Calculated properties

| compound | symmetry | functional | result |
|---|---|---|---|
| tetragonal Ru-Ir-Ga compound RuIr₂Ga₄ | I4/mmm, no. 139 | r²SCAN | reflectivity at 450 nm 57 %; reflectivity at 550 nm 62 %; reflectivity at 633 nm 57 %; reflectivity at 650 nm 56 % |
| tetragonal SrGe₂As₂ | P4₂mc, no. 105 | r²SCAN+rVV10 | germanium 4s occupation number per atom 1.3; germanium 4s band centre (filled states only, valence band top at zero) -9.64 eV; germanium 4p occupation number per atom 2.6; arsenic 4s occupation number per atom 1.7; arsenic 4s band centre (filled states only, valence band top at zero) -10.90 eV; arsenic 4p occupation number per atom 4.0 |